First-principles data

formula, space group, method, C33 [GPa], C44 [GPa], Poisson's ratio from the Hill-averaged bulk and shear moduli, polycrystalline longitudinal sound velocity [km s⁻¹], shear sound speed (polycrystalline) [km s⁻¹], elastic-constant Debye temperature TD [K], expt.
wurtzite CdTe, P63mc, LAK, 69.92, 11.91, 0.326, 3.246, 1.651, 164.4, "CdTe (phase not stated): Debye temperature = 158 K (bulk value); CdTe (zincblende, F-43m): Poisson's ratio = 0.41, longitudinal speed of sound = 3.35 km/s, transverse speed of sound = 1.7 km/s (300 K)"
tetragonal ordered Ba0.5Sr0.5F2, #123, PBE, 103.1, 24.33, 0.301, 4.589, 2.449, 307.3, -